{"formula": "Nb2MoB2", "sg": "P4/mbm", "case": "(201) surface", "xc": "r2SCAN", "surface energy γ [J/m^2]": 3.1}
{"formula": "TiMoIr6", "sg": "Fm-3m", "case": "(110) surface", "xc": "r2SCAN", "work function [eV]": 4.6}
{"formula": "monoclinic AgPtO2", "sg": "P2/m, no. 10", "xc": "r2SCAN", "mass per unit volume [g/cm^3]": 10.24, "E_hull (compound itself excluded from the hull) [meV atom⁻¹]": 23, "cohesion energy [eV/atom]": 4.02}
{"formula": "CoSn4", "sg": "Ccce", "case": "(010) surface", "xc": "RPBE", "RPBE ΔE_ads(*H) [eV]": 0.43, "adsorption energy of OH calculated with the RPBE functional [eV]": 0.32, "difference in adsorption energy (H minus OH) calculated with the RPBE functional [eV]": 0.11}
{"formula": "low-temperature tetragonal La2NiO4", "case": "(113) slab", "xc": "r2SCAN", "surface energy γ [J/m^2]": 1.1}
{"formula": "tetragonal Be8GaSn7As16", "sg": "I-4, no. 82", "case": "(103) slab", "xc": "r2SCAN", "surface energy γ [J/m^2]": 0.9}
{"formula": "monoclinic InV2O6", "sg": "C2/m, no. 12", "case": "(10-1) slab", "xc": "r²SCAN+rVV10", "surface energy γ [J/m^2]": 0.9}
{"formula": "C15b CaMgNi4", "xc": "r2SCAN", "maximum local magnetic moment [μB]": 0.39, "μ_0M_s [T]": 0.19, "abs((N_↑ − N_↓)/(N_↑ + N_↓)) at EF [%]": 46, "min(E_non-FM) − EFM [meV per magnetic atom]": 9}
{"formula": "Th31Zr", "sg": "Pm-3m", "xc": "PBEsol", "cell volume per atom [Å³/atom]": 30}
{"formula": "tetragonal DyPd4P2", "sg": "P42/mnm, no. 136", "xc": "r2SCAN", "B0 [GPa]": 157}
{"formula": "monoclinic AgCuSe2", "sg": "C2/m, no. 12", "xc": "r2SCAN", "E_form [eV/atom]": -0.1}
{"formula": "Hf2N", "sg": "P42/mnm", "xc": "r²SCAN, harmonic", "lowest optical phonon frequency ω_opt(Γ) in r2SCAN (< 0 if imaginary) [cm-1]": 8, "r2SCAN frequency of the highest-lying Γ phonon before the LO-TO correction [cm-1]": 562, "lowest r2SCAN phonon frequency at zone-boundary points q = G/2 (negative if imaginary) [cm-1]": 71, "largest imaginary phonon frequency (r2SCAN, given as negative, 0 if none) [cm-1]": 0, "upper limit of the r2SCAN phonon spectrum [cm-1]": 562, "r2SCAN phonon frequency averaged over all modes [cm-1]": 259}
{"formula": "tetragonal FeCo2Al4", "sg": "I4/mmm, no. 139", "xc": "r2SCAN", "mass per unit volume [g/cm^3]": 5.13, "E_hull (compound itself excluded from the hull) [meV atom⁻¹]": 91, "cohesion energy [eV/atom]": 4.39, "density of states at the Fermi level [per eV per atom]": 0.21}
{"formula": "tetragonal Mn3Co4Al", "sg": "I4/mmm, no. 139", "xc": "r2SCAN", "cell volume per atom [Å³/atom]": 11}
{"formula": "Nb15SiB16", "sg": "Cmm2", "xc": "r2SCAN", "cell volume per atom [Å³/atom]": 11}
{"formula": "Bi3AsTe6", "sg": "R3m", "xc": "r²SCAN+D4", "mass per unit volume [g/cm^3]": 7.26, "E_hull (compound itself excluded from the hull) [meV atom⁻¹]": 22}
{"formula": "pyroxene-type BiGaO3", "xc": "HSE06", "calculated VBM–CBM gap [eV]": 3.1}
{"formula": "chekhovichite (Bi2Te2O5(TeO3)2)", "xc": "HSE06", "calculated Eg (direct) [eV]": 4.14}
{"formula": "LiY3Zn2", "sg": "P-3m1", "case": "(11-20) surface", "xc": "r2SCAN", "work function [eV]": 3.4}
{"formula": "B2 ScIr", "sg": "Pm-3m, no. 221", "case": "(211) slab", "xc": "r2SCAN", "work function [eV]": 3.5}
{"formula": "Nb3WSe8", "sg": "Cm", "xc": "r²SCAN+D4", "remark": "the magnetic order is undecided", "maximum local magnetic moment [μB]": 0.48, "μ_0M_s [T]": 0.04, "abs((N_↑ − N_↓)/(N_↑ + N_↓)) at EF [%]": 92, "min(E_non-FM) − EFM [meV per magnetic atom]": 1}
{"formula": "tetragonal Zn2SnSiAs4", "sg": "I-4, no. 82", "xc": "derived from HSE06, and from the study of doping limits (r²SCAN, against HSE06's band edges)", "Fermi energy range ΔEF between the two doping limits [eV]": 1.37}
{"formula": "triclinic Zr3TiO8", "sg": "P-1, no. 2", "case": "(001) slab", "xc": "r2SCAN", "surface energy γ [J/m^2]": 1.2}
{"formula": "hexagonal LaGaBi2", "sg": "P6/mmm, no. 191", "xc": "r²SCAN+rVV10", "mass per unit volume [g/cm^3]": 8.90, "E_hull (compound itself excluded from the hull) [meV atom⁻¹]": -16, "cohesion energy [eV/atom]": 3.78, "density of states at the Fermi level [per eV per atom]": 0.26}
{"formula": "tetragonal Mg4In2N", "sg": "I41/amd, no. 141", "case": "(102) slab", "xc": "r2SCAN", "work function [eV]": 3.5}
{"formula": "orthorhombic Y3Fe2Ge7", "sg": "Cmmm, no. 65", "xc": "r2SCAN", "E_form [eV/atom]": -0.5}
{"formula": "NiZnSb", "sg": "F-43m", "case": "pair: Ni Zn", "xc": "PET-OMATPES, in a cluster expansion on structures that the potential relaxed and DFT didn't", "anti-site defect concentration at T = 1000 K (MLIP-trained CE) [%]": 0.0, "E_ord (MLIP-CE) [meV atom⁻¹]": 229}
{"formula": "m-ZrO2", "xc": "r²SCAN+U", "magnetization M [μ_B/atom]": 0.0}
{"formula": "orthorhombic Ni9GaB8", "sg": "Cmcm, no. 63", "case": "phosphorus interstitial defect", "xc": "r2SCAN", "remark": "with one B atom pushed out of its site", "V(host + one P atom) − V(host) [Å³]": 14.6}
{"formula": "orthorhombic TiCo2B4", "sg": "Immm, no. 71", "case": "(112) slab", "xc": "r2SCAN", "r2SCAN molecular adsorption energy of H2O [eV]": -0.88}
{"formula": "Hf2TaN4", "sg": "Fd-3m", "case": "(111) surface, slab: large", "xc": "RPBE", "RPBE ΔE_ads(*H) [eV]": -1.185}
{"formula": "BaSr3Sn4O12", "sg": "Pm", "case": "neutral O vacancy, O-rich", "xc": "r2SCAN", "energy of formation [eV]": 4.5}